{"compound": "In4AlAs5", "space_group": "I-4m2", "system": "-2.4% uniaxial strain along [100]", "method": "DFT-PBE", "calculated band gap [eV]": 0.00}
{"compound": "HfSnS₂Te₂", "system": "two-dimensional crystal, +3% uniaxial strain in its plane, at right angles to a shortest lattice vector, other dimensions held", "method": "DFT-PBE", "calculated band gap [eV]": 0.00}
{"compound": "willemite-II Si3N4", "space_group": "I-43d", "lab value": "Si3N4 (amorphous): band gap = 5.0 eV (approximate value)", "method": "HSE06@PBE", "calculated band gap [eV]": 5.49}
{"compound": "In₂GaAlO₆", "space_group": "#8", "system": "+2% biaxial strain in the (001) plane", "method": "LAK", "calculated band gap [eV]": 2.25}
{"compound": "YBaCuFeO₅", "space_group": "#99", "system": "+1.5% uniaxial strain along [001]", "method": "DFT (LDA)", "calculated band gap [eV]": 0.00}
{"compound": "ordered NiSi₀.₂₅Ge₀.₇₅", "space_group": "#31", "system": "+1.5% uniaxial strain along [001]", "method": "DFT (LDA)", "calculated band gap [eV]": 0.00}
{"compound": "BaSr2O3", "space_group": "P-3m1", "system": "-3% uniaxial strain along [0001]", "method": "GW (G₀W₀@PBE)", "calculated band gap [eV]": 4.18}
{"compound": "InAu2Sn", "space_group": "F-43m", "method": "RPBE", "calculated band gap [eV]": 0.00}
{"compound": "Bi₄AsO₄Br", "space_group": "#12", "system": "at 1 GPa", "method": "DFT (r2SCAN)", "calculated band gap [eV]": 0.31}
{"compound": "ordered Hf₀.₅Zr₀.₅O₂", "space_group": "#119", "system": "+4.5% shear strain between [110] and [001]", "method": "HSE06+D3(BJ)-ATM", "calculated band gap [eV]": 5.74}
{"compound": "ordered Mo₀.₅W₀.₅N", "space_group": "#187", "system": "P-6m2 order with 12% unlike pairs", "method": "PW91", "calculated band gap [eV]": 0.00}
{"compound": "Ga₃AlP₃As", "space_group": "#160", "system": "-4.5% biaxial strain in the (11-20) plane", "method": "GW (G₀W₀@PBE)", "calculated band gap [eV]": 1.05}
{"compound": "ZrTi₂VSi₄", "space_group": "#25", "system": "at 4 GPa", "method": "DFT (LDA)", "calculated band gap [eV]": 0.00}
{"compound": "HfTiS4", "space_group": "P-3m1", "system": "+1.2% uniaxial strain along [0001]", "method": "HSE03", "calculated band gap [eV]": 0.77}
{"compound": "BaCuFeAs₂", "space_group": "#22", "method": "DFT-PBE", "calculated band gap [eV]": 0.00}
{"compound": "Y₂HfGeO₇", "space_group": "#8", "method": "GW (G₀W₀@PBE)", "calculated band gap [eV]": 6.11}